First-principles data

1. Ru(0001)/OsAl(110) contact with hcp Ru below and CsCl-type OsAl above, bottom layer first, 10 lower to 5 upper surface cells, strain at most 2.4%, close-packed rows parallel: PBEsol (remark: the same calculation in r2SCAN missed its lab check; an idealized interface) work of adhesion (between the lower Ru and the upper OsAl) 5.16 J/m²
2. fcc Rh(111) / Ti-terminated C49 TiSi2(010) junction, stack order bottom → top, 12:6 coincidence-lattice match, strained by at most 1.8%, twist angle 14° between consecutive crystals' close-packed rows: r2SCAN (remark: this method missed its lab check; an idealized interface) work of adhesion (between the lower Rh and the upper TiSi2) 4.20 J/m²